Formula & Symmetry & Functional & Principal EFG component V$_{zz}$ at the As site [×10²¹ V/m²] & Electric field gradient asymmetry η at the arsenic nucleus & Modulus of the arsenic nuclear quadrupole coupling e²Qq/h [MHz] & Maximum arsenic nuclear quadrupole resonance (NQR) frequency [MHz] & Principal EFG component V$_{zz}$ at the S site [×10²¹ V/m²] & Electric field gradient asymmetry η at the sulfur nucleus \\
\hline
trigonal Y$_3$As$_2$S & P$\bar{3}$m1, trigonal & r²SCAN & 1.26 & 0.00 & 9.51 & 4.76 & -1.55 & 0.00 \\